DFT results

When the surface reaction CH$_{2}$C_ads → CH$_{2}$_ads + C$_{ads}$ at the Si-terminated (111) surface of NiSi$_{2}$ is calculated with harmonic transition-state theory on rev-vdW-DF2 (remark: this method missed its lab check on barriers; the surface itself rearranges; a much lower path may exist), the 200 °C forward rate constant, log10(k/s⁻¹) is -12.7, the 300 °C forward rate constant, log10(k/s⁻¹) is -8.2, the 400 °C forward rate constant, log10(k/s⁻¹) is -5.0 and the log10 of the site-normalized backward rate constant in s⁻¹ at unit coverages, 300 °C is 3.9.
When the reaction Ti(CH3CH(CH3)O)2* + H* → Ti(CH3CH(CH3)O)* + CH3CH(CH3)OH* on Al-terminated Al3Ti(110) is calculated with harmonic transition-state theory on rev-vdW-DF2 (remark: this method missed its lab check on barriers; the saddle is only one stage's, and another may be higher; DFT didn't follow the whole path), the log10(k$_{f}$/s⁻¹) at 200 °C, per site at unit coverages is -10.6, the log10(k$_{f}$/s⁻¹) at 300 °C, per site at unit coverages is -6.4, the log10(k$_{f}$/s⁻¹) at 400 °C, per site at unit coverages is -3.5 and the log10 of the site-normalized backward rate constant in s⁻¹ at unit coverages, 300 °C is 8.0.
We ran PBEsol on HSE06 geometries on a nitrogen-on-gallium antisite in wurtzite GaN (charge +1, spin 1/2, about C3v symmetry, nucleus: N with 1 N at 1.45 Å and 3 Ga at 2.04 to 2.14 Å, 1.45 Å from the atom with the most spin, mean of 3 alike) and found that its a$_{iso}$(¹⁴N) is 2.32 MHz, its ¹⁴N dipolar HFCC A$_{dip}$ (A∥ = A$_{iso}$ + 2A_dip) is 2.75 MHz, its quadrupolar coupling constant C$_{Q}$ for nitrogen-14 is 4.95 MHz and its net spin within the atom's Voronoi cell is 0.049 electrons.
We ran TASK on r2SCAN geometries on R3m-phase InGaZnO$_{4}$ doped on the Zn site at Si/(Si + Zn) = 25 at.% (3.1×10²¹ Si atoms/cm³) (periodically doped crystal, Ga and Zn segregated by layer, neutral dopants, cell held at the pristine r2SCAN size and shape, no spin-orbit interaction) (remark: not checked against measurements) and found that its number of conduction electrons per impurity atom is 2.
When the reaction O2* → 2 O* on Al-terminated RuAl(100) precovered with 16.7 O per nm² (slab area 1.07 × 10⁻¹⁴ cm² per cell) is calculated with harmonic transition-state theory on RPBE//rev-vdW-DF2 (remark: the layer has a lower arrangement that the search missed; the barrier may be too high, as the path starts above the reactants' lowest state; the surface itself rearranges; counts from the reactant's rearranged layer; the top may be too high, as its layer is in a higher form than the reactant's; any barrier to entering the layer is left out; no saddle was found on the path), the log10 of the unblocked reaction probability per gas-surface encounter at 300 °C (no blocking by the layer) is 0.0.
We ran GGA-PBEsol on Cu2 cluster on freestanding monolayer MoS$_{2}$ with one in 16 top S atoms missing (lowest-energy geometry found, no chemical reaction with the support) (remark: the same calculation in r2SCAN+rVV10 missed its lab check; each separated part has a vacancy of its own; a much lower form may have been missed) and found that its per-atom dissociation energy of the supported cluster into isolated adatoms is -0.36 eV and its energy to remove one atom from the cluster as an isolated adatom is -0.72 eV.
When the He + Sn system (two neutral atoms in free space) (collision treated classically, repulsive wall only, lowest state found, as a function of relative translational energy) is calculated with scalar-relativistic r2SCAN (remark: not checked against measurements), the momentum-transfer cross section at 100 eV is 1.78 Å², the momentum-transfer cross section at 300 eV is 0.876 Å², the momentum-transfer cross section at 1000 eV is 0.357 Å² and the momentum-transfer cross section at 3000 eV is 0.132 Å².
When the gas-phase ligand exchange Rh(acac)(cod) + Al(CH3)3 → Rh(CH3)(cod) + Al(acac)(CH3)2 (acac: acetylacetonate, cod: 1,5-cyclooctadiene) is calculated with ωB97M-V//ωB97X-D3(BJ) (remark: not checked against measurements), the Δ$_{r}$H(298 K) is -52.1 kJ/mol, the ΔG$_{r}$ at 1 bar and 100 °C is -56.5 kJ/mol, the ΔG$_{r}$ at 1 bar and 200 °C is -58.8 kJ/mol, the ΔG$_{r}$ at 1 bar and 300 °C is -61.2 kJ/mol and the ΔG$_{r}$ at 1 bar and 400 °C is -63.7 kJ/mol.